Computed values

| formula | symmetry | system | functional | remark | result |
|---|---|---|---|---|---|
| orthorhombic copper disulfide | Pnnm | (101) top surface, current along [010], single crystal with fully diffuse surfaces | r²SCAN + a Boltzmann size-effect model | not checked against measurements; its bulk resistivity comes from a calculation that missed its lab check | resistivity at 295 K for a film thickness of 5 nm 36.9 micro-ohm cm; resistivity at 295 K for a film thickness of 10 nm 31.5 micro-ohm cm; resistivity at 295 K for a film thickness of 20 nm 28.7 micro-ohm cm |
| half-Heusler MgPtSb | - | averaged over orientations, single crystal with fully diffuse surfaces | r²SCAN+SOC + a Boltzmann size-effect model | not checked against measurements; its bulk resistivity comes from a calculation that missed its lab check | resistivity at 295 K for a film thickness of 5 nm 24.1 micro-ohm cm; resistivity at 295 K for a film thickness of 10 nm 18.1 micro-ohm cm; resistivity at 295 K for a film thickness of 20 nm 15.0 micro-ohm cm; resistivity at 295 K for a film thickness of 50 nm 13.1 micro-ohm cm |
| C54 titanium disilicide | - | (011) top surface, current along [100], single crystal with fully diffuse surfaces, with a the shortest axis and c the longest | r²SCAN + a Boltzmann size-effect model | not checked against measurements; its bulk resistivity comes from a calculation that missed its lab check | resistivity at 295 K for a film thickness of 5 nm 20.5 micro-ohm cm; resistivity at 295 K for a film thickness of 10 nm 15.6 micro-ohm cm; resistivity at 295 K for a film thickness of 20 nm 12.9 micro-ohm cm |
| C40 niobium disilicide | P6$_2$22 | (10-10) top surface, current along [-12-10], single crystal with fully diffuse surfaces | r²SCAN + a Boltzmann size-effect model | not checked against measurements; its bulk resistivity comes from a calculation that missed its lab check | resistivity at 295 K for a film thickness of 5 nm 55.0 micro-ohm cm; resistivity at 295 K for a film thickness of 10 nm 47.7 micro-ohm cm; resistivity at 295 K for a film thickness of 20 nm 43.6 micro-ohm cm |
| LiC6 | P6/mmm | averaged over orientations, single crystal with fully diffuse surfaces | RPBE + a Boltzmann size-effect model | not checked against measurements; its bulk resistivity comes from a calculation that missed its lab check | resistivity at 295 K for a film thickness of 5 nm 39.7 micro-ohm cm; resistivity at 295 K for a film thickness of 10 nm 27.0 micro-ohm cm; resistivity at 295 K for a film thickness of 20 nm 19.6 micro-ohm cm; resistivity at 295 K for a film thickness of 50 nm 14.6 micro-ohm cm |
| orthorhombic V$_2$B$_3$ | Cmcm | (001) top surface, current in that plane and perpendicular to [100], single crystal with fully diffuse surfaces | r²SCAN + a Boltzmann size-effect model | not checked against measurements; its bulk resistivity comes from a calculation that missed its lab check | resistivity at 295 K for a film thickness of 5 nm 30.1 micro-ohm cm; resistivity at 295 K for a film thickness of 10 nm 23.4 micro-ohm cm; resistivity at 295 K for a film thickness of 20 nm 19.8 micro-ohm cm |
| α-ThSi2-type lanthanum disilicide | - | (110) top surface, current in that plane and perpendicular to [1-10], single crystal with fully diffuse surfaces | r²SCAN + a Boltzmann size-effect model | not checked against measurements; its bulk resistivity comes from a calculation that missed its lab check | resistivity at 295 K for a film thickness of 5 nm 40.0 micro-ohm cm; resistivity at 295 K for a film thickness of 10 nm 32.0 micro-ohm cm; resistivity at 295 K for a film thickness of 20 nm 27.9 micro-ohm cm |
| CaCo2Si2 | I4/mmm | averaged over orientations, single crystal with fully diffuse surfaces | RPBE + a Boltzmann size-effect model | not checked against measurements; its bulk resistivity comes from a calculation that missed its lab check | resistivity at 295 K for a film thickness of 5 nm 28.3 micro-ohm cm; resistivity at 295 K for a film thickness of 10 nm 21.0 micro-ohm cm; resistivity at 295 K for a film thickness of 20 nm 17.0 micro-ohm cm; resistivity at 295 K for a film thickness of 50 nm 14.6 micro-ohm cm |
| L12 Mg$_3$In | Pm$\bar{3}$m | (111) top surface, current along [10-1], single crystal with fully diffuse surfaces | r²SCAN + a Boltzmann size-effect model | not checked against measurements; its bulk resistivity comes from a calculation that missed its lab check | resistivity at 295 K for a film thickness of 5 nm 14.1 micro-ohm cm; resistivity at 295 K for a film thickness of 10 nm 10.4 micro-ohm cm; resistivity at 295 K for a film thickness of 20 nm 8.33 micro-ohm cm |
| FeB-type hafnium monosilicide | Pnma | (110) top surface, current in that plane and perpendicular to [001], single crystal with fully diffuse surfaces | r²SCAN + a Boltzmann size-effect model | not checked against measurements; its bulk resistivity comes from a calculation that missed its lab check | resistivity at 295 K for a film thickness of 5 nm 45.9 micro-ohm cm; resistivity at 295 K for a film thickness of 10 nm 32.7 micro-ohm cm; resistivity at 295 K for a film thickness of 20 nm 25.3 micro-ohm cm |
| β1-NiZn | P4/mmm | (111) top surface, current along [1-10], single crystal with fully diffuse surfaces | r²SCAN + a Boltzmann size-effect model | not checked against measurements; its bulk resistivity comes from a calculation that missed its lab check | resistivity at 295 K for a film thickness of 5 nm 16.5 micro-ohm cm; resistivity at 295 K for a film thickness of 10 nm 10.9 micro-ohm cm; resistivity at 295 K for a film thickness of 20 nm 7.89 micro-ohm cm |
| orthorhombic MgNiGe | Pnma | averaged over orientations, single crystal with fully diffuse surfaces | r²SCAN + a Boltzmann size-effect model | not checked against measurements; its bulk resistivity comes from a calculation that missed its lab check | resistivity at 295 K for a film thickness of 5 nm 36.9 micro-ohm cm; resistivity at 295 K for a film thickness of 10 nm 28.8 micro-ohm cm; resistivity at 295 K for a film thickness of 20 nm 24.4 micro-ohm cm; resistivity at 295 K for a film thickness of 50 nm 21.8 micro-ohm cm |
| cubic MgAg$_2$Cd | Fm$\bar{3}$m | (111) top surface, current in that plane and perpendicular to [10-1], single crystal with fully diffuse surfaces | r²SCAN + a Boltzmann size-effect model | not checked against measurements; its bulk resistivity comes from a calculation that missed its lab check | resistivity at 295 K for a film thickness of 5 nm 14.3 micro-ohm cm; resistivity at 295 K for a film thickness of 10 nm 9.54 micro-ohm cm; resistivity at 295 K for a film thickness of 20 nm 6.91 micro-ohm cm |
| tetragonal Pd$_2$Be | I4/mmm | (101) top surface, current along [010], single crystal with fully diffuse surfaces | r²SCAN + a Boltzmann size-effect model | not checked against measurements; its bulk resistivity comes from a calculation that missed its lab check | resistivity at 295 K for a film thickness of 5 nm 8.88 micro-ohm cm; resistivity at 295 K for a film thickness of 10 nm 6.16 micro-ohm cm; resistivity at 295 K for a film thickness of 20 nm 4.60 micro-ohm cm |
| hexagonal CaPt$_5$ | P6/mmm | averaged over orientations, single crystal with fully diffuse surfaces | RPBE + a Boltzmann size-effect model | not checked against measurements; its bulk resistivity comes from a calculation that missed its lab check | resistivity at 295 K for a film thickness of 5 nm 32.6 micro-ohm cm; resistivity at 295 K for a film thickness of 10 nm 26.1 micro-ohm cm; resistivity at 295 K for a film thickness of 20 nm 22.7 micro-ohm cm; resistivity at 295 K for a film thickness of 50 nm 20.8 micro-ohm cm |
| orthorhombic Ti$_3$B$_4$ | Immm | (110) top surface, current in that plane and perpendicular to [1-10], single crystal with fully diffuse surfaces | r²SCAN + a Boltzmann size-effect model | not checked against measurements; its bulk resistivity comes from a calculation that missed its lab check | resistivity at 295 K for a film thickness of 5 nm 44.8 micro-ohm cm; resistivity at 295 K for a film thickness of 10 nm 32.3 micro-ohm cm; resistivity at 295 K for a film thickness of 20 nm 25.6 micro-ohm cm |
| Au2InGa2 | P63/mmc | averaged over orientations, single crystal with fully diffuse surfaces | PBEsol + a Boltzmann size-effect model | not checked against measurements; its bulk resistivity comes from a calculation that missed its lab check | resistivity at 295 K for a film thickness of 5 nm 27.0 micro-ohm cm; resistivity at 295 K for a film thickness of 10 nm 20.6 micro-ohm cm; resistivity at 295 K for a film thickness of 20 nm 17.2 micro-ohm cm; resistivity at 295 K for a film thickness of 50 nm 15.2 micro-ohm cm |
| Heusler LuCu$_2$In | Fm$\bar{3}$m | (001) top surface, current along [110], single crystal with fully diffuse surfaces | r²SCAN + a Boltzmann size-effect model | not checked against measurements; its bulk resistivity comes from a calculation that missed its lab check | resistivity at 295 K for a film thickness of 5 nm 24.5 micro-ohm cm; resistivity at 295 K for a film thickness of 10 nm 19.4 micro-ohm cm; resistivity at 295 K for a film thickness of 20 nm 16.6 micro-ohm cm |
| Heusler Pd$_2$ScAl | Fm$\bar{3}$m | (001) top surface, current along [110], single crystal with fully diffuse surfaces | r²SCAN + a Boltzmann size-effect model | not checked against measurements; its bulk resistivity comes from a calculation that missed its lab check; the lattice has imaginary phonons at 295 K in one or more functionals | resistivity at 295 K for a film thickness of 5 nm 27.1 micro-ohm cm; resistivity at 295 K for a film thickness of 10 nm 24.0 micro-ohm cm; resistivity at 295 K for a film thickness of 20 nm 22.5 micro-ohm cm |
| V2AlC MAX phase | P63/mmc | (10-10) top surface, current in that plane and perpendicular to [-12-10], single crystal with fully diffuse surfaces | r²SCAN + a Boltzmann size-effect model | not checked against measurements; its bulk resistivity comes from a calculation that missed its lab check | resistivity at 295 K for a film thickness of 5 nm 96.6 micro-ohm cm; resistivity at 295 K for a film thickness of 10 nm 78.8 micro-ohm cm; resistivity at 295 K for a film thickness of 20 nm 69.3 micro-ohm cm |
| D019 MoRh$_3$ | P6$_3$/mmc | (11-20) top surface, current in that plane and perpendicular to [0001], single crystal with fully diffuse surfaces | r²SCAN + a Boltzmann size-effect model | not checked against measurements; its bulk resistivity comes from a calculation that missed its lab check | resistivity at 295 K for a film thickness of 5 nm 30.9 micro-ohm cm; resistivity at 295 K for a film thickness of 10 nm 25.6 micro-ohm cm; resistivity at 295 K for a film thickness of 20 nm 22.6 micro-ohm cm |
| CaNi2P2 | I4/mmm | (001) top surface, current in that plane and perpendicular to [100], single crystal with fully diffuse surfaces | r²SCAN + a Boltzmann size-effect model | not checked against measurements; its bulk resistivity comes from a calculation that missed its lab check | resistivity at 295 K for a film thickness of 5 nm 33.1 micro-ohm cm; resistivity at 295 K for a film thickness of 10 nm 26.5 micro-ohm cm; resistivity at 295 K for a film thickness of 20 nm 22.4 micro-ohm cm |
| D022 TaPd$_3$ | - | (101) top surface, current along [010], single crystal with fully diffuse surfaces | r²SCAN + a Boltzmann size-effect model | not checked against measurements; its bulk resistivity comes from a calculation that missed its lab check | resistivity at 295 K for a film thickness of 5 nm 17.6 micro-ohm cm; resistivity at 295 K for a film thickness of 10 nm 13.7 micro-ohm cm; resistivity at 295 K for a film thickness of 20 nm 11.4 micro-ohm cm |
| LiPtGa2 | Fm-3m | (001) top surface, current along [110], single crystal with fully diffuse surfaces | r²SCAN + a Boltzmann size-effect model | not checked against measurements; its bulk resistivity comes from a calculation that missed its lab check | resistivity at 295 K for a film thickness of 5 nm 21.7 micro-ohm cm; resistivity at 295 K for a film thickness of 10 nm 16.4 micro-ohm cm; resistivity at 295 K for a film thickness of 20 nm 13.4 micro-ohm cm |
| C15 CuBe$_2$ | - | (001) top surface, current along [110], single crystal with fully diffuse surfaces | r²SCAN + a Boltzmann size-effect model | not checked against measurements; its bulk resistivity comes from a calculation that missed its lab check | resistivity at 295 K for a film thickness of 5 nm 17.2 micro-ohm cm; resistivity at 295 K for a film thickness of 10 nm 11.4 micro-ohm cm; resistivity at 295 K for a film thickness of 20 nm 8.19 micro-ohm cm |
| hcp rhenium | P6$_3$/mmc | (0001) top surface, current along [11-20], single crystal with fully diffuse surfaces | PBEsol + a Boltzmann size-effect model | the lattice has imaginary phonons at 295 K in one or more functionals | resistivity at 295 K for a film thickness of 5 nm 23.0 micro-ohm cm; resistivity at 295 K for a film thickness of 10 nm 18.4 micro-ohm cm; resistivity at 295 K for a film thickness of 20 nm 16.1 micro-ohm cm |
| ZrIr | Cmcm | averaged over orientations, single crystal with fully diffuse surfaces | RPBE + a Boltzmann size-effect model | not checked against measurements; its bulk resistivity comes from a calculation that missed its lab check | resistivity at 295 K for a film thickness of 5 nm 48.9 micro-ohm cm; resistivity at 295 K for a film thickness of 10 nm 36.1 micro-ohm cm; resistivity at 295 K for a film thickness of 20 nm 29.1 micro-ohm cm; resistivity at 295 K for a film thickness of 50 nm 24.8 micro-ohm cm |
| Pt2Si | I4/mmm | (001) top surface, current along [100], single crystal with fully diffuse surfaces | r²SCAN + a Boltzmann size-effect model | not checked against measurements; its bulk resistivity comes from a calculation that missed its lab check | resistivity at 295 K for a film thickness of 5 nm 30.3 micro-ohm cm; resistivity at 295 K for a film thickness of 10 nm 17.6 micro-ohm cm; resistivity at 295 K for a film thickness of 20 nm 10.9 micro-ohm cm |
| B19 MoIr | Pmma | (111) top surface, current in that plane and perpendicular to [1-10], single crystal with fully diffuse surfaces | r²SCAN + a Boltzmann size-effect model | not checked against measurements; its bulk resistivity comes from a calculation that missed its lab check; the phonons aren't converged | resistivity at 295 K for a film thickness of 5 nm 18.6 micro-ohm cm; resistivity at 295 K for a film thickness of 10 nm 15.0 micro-ohm cm; resistivity at 295 K for a film thickness of 20 nm 13.1 micro-ohm cm |
| orthorhombic dinickel silicide | - | (010) top surface, current along [100], single crystal with fully diffuse surfaces | r²SCAN + a Boltzmann size-effect model | not checked against measurements; its bulk resistivity comes from a calculation that missed its lab check | resistivity at 295 K for a film thickness of 5 nm 26.0 micro-ohm cm; resistivity at 295 K for a film thickness of 10 nm 22.1 micro-ohm cm; resistivity at 295 K for a film thickness of 20 nm 19.7 micro-ohm cm |
| hexagonal Cu$_3$Sn | P6$_3$/mmc | (11-20) top surface, current in that plane and perpendicular to [0001], single crystal with fully diffuse surfaces | r²SCAN + a Boltzmann size-effect model | not checked against measurements; its bulk resistivity comes from a calculation that missed its lab check | resistivity at 295 K for a film thickness of 5 nm 18.5 micro-ohm cm; resistivity at 295 K for a film thickness of 10 nm 13.0 micro-ohm cm; resistivity at 295 K for a film thickness of 20 nm 10.1 micro-ohm cm |
| Ti5Si3 | P63/mcm | (11-20) top surface, current in that plane and perpendicular to [0001], single crystal with fully diffuse surfaces | r²SCAN + a Boltzmann size-effect model | not checked against measurements; its bulk resistivity comes from a calculation that missed its lab check | resistivity at 295 K for a film thickness of 5 nm 84.0 micro-ohm cm; resistivity at 295 K for a film thickness of 10 nm 72.1 micro-ohm cm; resistivity at 295 K for a film thickness of 20 nm 66.1 micro-ohm cm |